Crystal, Theory, Remark, Mean carrier speed at the Fermi energy [10⁵ m/s]
hcp In, BEEF-vdW, doubtful, 13.28